We ran r2SCAN on an In atom (bonded to 5 O; to 6 O without the defect; 3.50 Å from the defect) at an O vacancy holding one H (charge -1; as H on metal; the missing O was bonded to 1 In, 2 Ga and 1 Zn; nearest metals Ga at 2.0 Å, Zn at 2.0 Å, Ga at 2.2 Å, In at 2.4 Å and Zn at 3.3 Å) in InGaZnO₄ in the amorphous state (remark: not checked against measurements; a learned potential made the glass; it may ionize in a larger cell; metals trap two of the electrons, and in HSE06 such forms are almost never as stable as charge +1; without the cell's charged background, about 0.2 eV higher per unit of positive charge; with the core hole its sign may differ) and found that its initial-state In 1s core-level binding energy shift relative to the In average in the defect-free film is 0.48 eV and its initial-state contribution to the In 1s binding energy shift, referenced to the same atom with no defect present is 0.05 eV.

We ran RPBE-D3//r2SCAN+rVV10 on Ta(NMe2)5 adsorbed on β-Si3N4(0001) with 6.0 OH and 6.0 NH per nm² (coverage 0.67 per nm², intact) (remark: not checked against measurements; the surface is metastable, as it has a lower form; at best metastable, as a reacted form is lower in r2SCAN+rVV10) and found that its adsorption energy (negative if bound) is -0.83 eV.

When a C_O center in alpha-quartz SiO₂ (net spin 2 μB at charge 0 and 1 μB at charge -1) is calculated with r2SCAN (remark: such barriers missed their lab check, and real ones can be far lower), the Marcus-theory energy barrier to electron capture, initial charge 0 is 0.25 eV, the classical barrier for hole capture at charge state -1 (configuration-coordinate diagram) is 1.87 eV and the ΔE_b for h⁺ capture (Marcus), initial charge state -1 is 1.72 eV.

When a C atom (in CH3Cl2Si; bonded to 3 H and Si) of reacted SiMeCl3 (split into CH3Cl2Si (on Ni) and Cl (on Al and Ni)) on bare NiAl(110) (coverage 1.08 per nm²) is calculated with r2SCAN+rVV10 (remark: other products may be lower), the C–H bond length is 1.09 angstrom, the C–Si bond length is 1.86 angstrom and the vertical position with respect to the top non-H surface atom prior to adsorption is 3.3 angstrom.

We ran r2SCAN on C_Si at the ESF on the (111) plane in cubic SiC (space group #216) (charge 0) (remark: not checked against measurements) and found that its ΔE_seg (site adjacent to the fault plane, nearest position, negative = segregation favored) is -0.007 eV, its segregation energy at the lowest-energy site near the fault (negative = bound) is -0.018 eV and its change in fault energy per 1% of sites, estimated for a dilute random solid solution is -0.9 mJ/m².

We ran optB88-vdW//rev-vdW-DF2 on an orthorhombic HfSi(001) slab (space group #62) (outer planes as cut: Hf/Si/Si/Hf at depths of 0.0/0.1/1.2/1.3 Å, axes: 6.9 × 3.8 × 5.2 Å) (remark: not checked against measurements) and found that its surface energy is 1.9 J m-2.

We ran ωB97M-V//ωB97X-D3(BJ) on gaseous IrO2(OH) (name: hydroxodioxoiridium) (remark: not checked against measurements) and found that its electron affinity E(optimized neutral) − E(optimized anion) is 2.36 eV.

When a 3-atom Pd cluster on TiN(111), with a full layer of NH in the places of the next N (lowest heaped or upright form) is calculated with r2SCAN+rVV10 (remark: an idealized termination), the minimum Pd–Pd distance within the cluster is 2.51 angstrom, the distance to the nearest surface H atom is 2.11 angstrom, the overall charge state of the cluster from Bader charge analysis is -0.29 e, the cluster net spin magnetic moment from Hirshfeld analysis is 1.0 μB and the energy to detach the cluster from the support with its shape held frozen (positive if bound) is 2.23 eV.

We ran ωB97M-V//PBE0-D3(BJ) on the gas-phase reaction TiCp2Cl2 + HF → TiCpFCl2 + CpH (remark: not checked against measurements; the barrier from the reactants' complex may be much higher) and found that its enthalpy of activation at 298 K (one step, relative to separated reactants) is 132.1 kJ/mol, its ΔG‡ (298 K, 1 bar), one step, relative to separated reactants is 173 kJ/mol, its ΔG‡ (500 K, 1 bar), one step, relative to separated reactants is 203 kJ/mol and its ΔG‡ (700 K, 1 bar), one step, relative to separated reactants is 232 kJ/mol.

We ran r2SCAN on Si (space group Fd-3m) (in shear on (110) along [001], other stresses relaxed) and found that its relative change in shear-plane spacing at 21% shear strain is 0.5 %, its relative change in shear-plane spacing at 24.5% shear strain is 0.7 %, its relative change in shear-plane spacing at 28% shear strain is 1.2 %, its relative change in shear-plane spacing at 31.5% shear strain is 2.1 %, its relative change in shear-plane spacing at 33.2% shear strain is 2.7 % and its relative change in shear-plane spacing at 35% shear strain is 33.0 %.

When [SiF₂(OH)₂](aq) + HF ⇌ [SiF₃(OH)(H₂O)](aq) is calculated with LC-ωPBE-D3(BJ)/SMD//B3LYP-D4 with no outer waters (remark: not checked against measurements, and ωB97M-V/SMD's mean absolute error on binding constants is 8.1 log units), the log10 equilibrium constant (25 °C) is 0.5.

We ran PBEsol on hexagonal GaN (space group #186) (wurtzite structure, in shear on (10-11) along [-12-10], other stresses relaxed) (remark: not checked against measurements) and found that its γ_eng at τ_peak is 31.5 %.

We ran rev-vdW-DF2 on the reaction CH3C(CH2)O* + O* → CH3C(CH)O* + OH* on Ru(0001) (remark: this method missed its lab check) and found that its activation barrier with respect to the separately adsorbed reactants is 1.30 eV.

We ran rev-vdW-DF2//r2SCAN+rVV10 on the reaction Ge (adatom) + Sb (top layer) → Ge (top layer) + Sb (adatom) (an adatom's exchange into the top layer) on adsorbate-free Sb-terminated Si(001) surface with 2×1 periodicity (2.36 nm² cell) (remark: not checked against measurements) and found that its net energy change on reaction, ΔE is 0.30 eV.

We ran r2SCAN+rVV10 on a Cr_In center in InP and found that its r_min(Cr–P), charge state q = +1 is 2.34 angstrom, its magnitude of the Cr displacement from its lattice site for defect charge +1 is 0.06 angstrom, its r_min(Cr–P), charge state q = 0 is 2.37 angstrom, its magnitude of the Cr displacement from its lattice site for defect charge 0 is 0.04 angstrom, its r_min(Cr–P), charge state q = -1 is 2.39 angstrom and its magnitude of the Cr displacement from its lattice site for defect charge -1 is 0.03 angstrom.

We ran r2SCAN-D4/SMD//B3LYP-D4 on the BF₂-OSi(OH)₃ + H₃PO₄ reaction in water (B–O cleavage, borosilicate glass cluster model) (3 further explicit waters, etchant at 1 mol/L, associative path) (remark: this method missed its lab check; in ωB97M-V/SMD it lies below a neighboring minimum, so is no barrier from that side) and found that its ΔG(TS2, 2 H transfers) vs. separated reactants at 25 °C is -26.3 kJ/mol.

When interstitial H in amorphous In-Ga-Zn oxide (In:Ga:Zn = 2:1:2) is calculated with HISS (remark: a learned potential made the glass; not checked against measurements; some of its traps are shallow in r2SCAN, and may ionise in a larger cell), the standard deviation over samples of the +1/-1 transition level, between each charge's most stable site is 0.07 eV.

When an O vacancy near the interfaces of HfO₂ over SiO₂ on Si(001) (2.6 Å into the amorphous SiO2 from interface 4, the lower (001) face of Si against SiO2, at a site bonded to 2 Si) is calculated with HSE06 (remark: one site in one model; one charge is only metastable; not converged with the cell's size; this method missed its lab check), the (+2/+1) charge transition level above the Si VBM is -0.55 eV, the separation of the Si conduction-band bottom from the +2/+1 charge-state transition level, E_CBM − ε is 1.67 eV, the E(+2/+1) − E_V, with E_V of amorphous HfO₂ is 2.67 eV, the (+2/+1) charge transition level below the CBM of amorphous HfO₂ is 2.88 eV, the E(+2/+1) − E_V, with E_V of amorphous SiO₂ is 3.27 eV and the (+2/+1) charge transition level below the CBM of amorphous SiO₂ is 4.21 eV.

We ran DLPNO-CCSD(T)/CBS//B3LYP-D4 plus ωB97M-V/SMD solvation with no outer waters and a literature proton hydration energy on the aqueous equilibrium [Sb(OH)3] + HSO4⁻ + H⁺ ⇌ [Sb(SO4)(OH)(H2O)2] (ligand, in any protonation state: sulfate) (remark: not checked against measurements, and ωB97M-V/SMD's mean absolute error on binding constants is 8.1 log units) and found that its log10 equilibrium constant (25 °C) is -4.7.

We ran HSE06-D3//r2SCAN+rVV10 on benzaldehyde adsorbed on Si0.5Ge0.5(100)-(2×1), with one H on each dimer atom (coverage 0.82 per nm², reacted: C7H7O (with H from the surface, on Si)) (remark: not checked against measurements; one random arrangement of the alloy; other products may be lower) and found that its energy of reactive adsorption from the gas phase, negative for exothermic adsorption is -1.89 eV.

When gaseous W(CO)5 (name: pentacarbonyltungsten) is calculated with ωB97X-D3(BJ), the Hirshfeld charge q(W) is 0.15 e, the lowest net charge of one carbonyl ligand from Hirshfeld population analysis is -0.10 e and the highest net charge on an individual carbonyl ligand from Hirshfeld population analysis is -0.01 e.

When Ti solute in the Σ19 (331)/[11̄0] symmetrical tilt grain boundary of fcc Cu (one solute atom per 1.11 nm²) is calculated with RPBE (remark: only its sign in r2SCAN was checked against measurements), the Rice-Wang ΔW_sep per solute, most favorable free-surface site on either side of the fracture (< 0 embrittling) is 0.04 eV.

We ran LAK on r2SCAN geometries on an O atom (bonded to 4 In; 2.69 Å from the defect) at an O vacancy holding one H (charge -1; as H on metal; the missing O was bonded to 1 In, 1 Ga and 1 Zn; nearest metals Zn at 1.9 Å, In at 2.2 Å, Ga at 2.4 Å, Ga at 3.0 Å and Ga at 3.4 Å) in amorphous indium gallium zinc oxide with an atomic ratio of In:Ga:Zn = 2:1:1 (remark: such values missed their lab check; a learned potential made the glass; metals trap two of the electrons, and in HSE06 such forms are almost never as stable as charge +1; includes a lasting rearrangement of the glass) and found that its C_Q (e²qQ/h) of ¹⁷O is 2.02 MHz.

When gaseous NiBr(NH2) (name: amidobromonickel) is calculated with CCSD(T)//ωB97X-D3(BJ) (remark: not checked against measurements; a ground state's spin is unsure), the IE_ad is 9.46 eV.

We ran harmonic transition-state theory on rev-vdW-DF2 on the reaction Mo((CH3)3CN)(N(CH3)2)2* → Mo((CH3)3CN)(N(CH3)2)* + N(CH3)2* on Si-terminated hexagonal MoSi2(10-11) (remark: this method missed its lab check on barriers; only an estimate, as no saddle converged) and found that its log10 of the forward rate constant in s⁻¹ at 200 °C is 9.0, its log10 of the forward rate constant in s⁻¹ at 300 °C is 9.7, its log10 of the forward rate constant in s⁻¹ at 400 °C is 10.2 and its log10 of the reverse rate constant in s⁻¹ at 300 °C, per site at unit coverages is 3.7.

We ran r2SCAN+rVV10 with HSE06 band edges on Cr on Cd's site in wurtzite CdSe (space group P63mc) (remark: this method missed its lab check) and found that its lower end of the stable charge-state range is 0.00 e.

When the aqueous SiF₃-OSi(NH₂)₃ + HF + H₃O⁺ reaction (Si–O cleavage, silicon oxynitride cluster model) (3 further explicit waters, etchant at 1 mol/L, its parts already together, associative path) is calculated with ωB97M-V/SMD//B3LYP-D4 (remark: this method missed its lab check; the change with temperature is unreliable), the ΔG‡(80 °C, largest rise from reactants or any earlier minimum) is 43.8 kJ/mol and the base-10 logarithm of the per-bond Eyring rate in s⁻¹ at 80 °C and a pre-associated etchant concentration of 1 mol L⁻¹ is 6.4.

We ran r2SCAN+rVV10 on Y-doped polar orthorhombic Hf₀.₅Zr₀.₅O₂ (Pca2₁) with Y on 6.25% of cation sites and charge-compensating vacancies on 1.56% of O sites ((001) film at +1% biaxial strain, one quasi-random Hf15Zr15Y2O63 cell) (remark: not checked against measurements) and found that its tr(ε^S)/3 (static, relative) is 23.8, its κ along the surface normal of the film (static, fixed strain) is 25.3, its average high-frequency dielectric constant ε_∞ is 4.81, its static dielectric constant along the long a axis at fixed strain is 20.5, its static relative permittivity ε_r along the b axis at constant strain is 25.6 and its static dielectric constant along the polar c axis at fixed strain is 25.3.

When the fcc Cu(111) / L12 Al3Zr(111) junction (listed from the bottom up, matched at 16:3 surface cells, strained by up to 0.5%, each crystal's close-packed rows turned from the last one's by 30°) is calculated with r2SCAN (remark: an idealized interface), the bottom Cu net Bader charge per unit interface area is -5.3 e/nm² and the net Bader charge per area of the upper Al₃Zr is 5.3 e/nm².

We ran PBE0-D3(BJ)//ωB97X-D3(BJ) on the gas-phase DEA reaction RhH₃ + e⁻ → RhH₂ + H⁻ (remark: not checked against measurements) and found that its thermochemical reaction threshold ΔE(0 K) is 2.15 eV.

When a Fe_Au center in Au is calculated with RPBE (remark: the same calculation in PBEsol missed its lab check), the trace of the relaxation volume tensor is -4.1 Å³, the dE_f/dε for biaxial strain in the (111) plane, tension positive is 18 meV/% and the strain coefficient of the formation energy for uniaxial stress along [100], tension positive is 2 meV/%.

When the [Hf(NH₂O)(OH)₃(H₂O)₂] species in an aqueous medium (distorted pentagonal bipyramidal, singlet, ligand bound by 1 O on N and 1 amine N; ligand, in any protonation state: hydroxylamine) is calculated with B3LYP-D4/C-PCM with no outer waters, the maximum harmonic frequency ω_max is 3853 1/cm.